Task: estimate the GGA-PBEsol result for HgRb<sub>2</sub>GeSe<sub>4</sub> [I-42m, #121] (-1.5% biaxial strain parallel to (100)).
Answer: volume 28.3 Å3/atom

Q: What does r²SCAN give for ScGaCu<sub>2</sub>S<sub>4</sub> [I-42m, #121]?
A: The volume is 19.7 Å3/atom.

Task: estimate the r²SCAN result for SrCu2GeSi [I4mm, No. 107].
Answer: phonon-induced electrical resistivity parallel to the basal plane at 300 K 12.77 μΩ·cm, ρ<sub>ph</sub>(300 K) along c 7.794 μΩ·cm, EPC constant λ 0.306 and electron mean free path at 300 K 12.40 nm

Task: estimate the HSE result for HgZnNi<sub>2</sub>Pt<sub>8</sub> [I4/mmm, #139].
Answer: DOS within ~0.4 eV of E<sub>F</sub> 0.401 states/eV per atom, degree of spin polarisation around E<sub>F</sub> -13.66 % and maximum atom-resolved spin moment 1.359 Bohr magnetons

Task: estimate the r²SCAN+SOC result for Ni<sub>4</sub>Sr<sub>3</sub>BaSi<sub>4</sub> [I4mm, #107] (+2.25% biaxial strain parallel to (100)).
Answer: volume 25.3 Å3/atom

Q: What does r²SCAN give for AlIn<sub>2</sub>N<sub>2</sub>Sb [P3m1, #156] (remark: without LO-TO splitting)?
A: The ω<sub>max</sub>(Γ) is 787 cm-1.

Q: What does HSE give for HgCd<sub>5</sub>S<sub>4</sub>Te<sub>2</sub> [P1, #1]?
A: The volume is 28.5 Å3/atom.

Q: What does DD-r²SCANH+SOC give for KLaTi2O6 [C2/m]?
A: The theoretical VBM–CBM gap is 6.53 eV.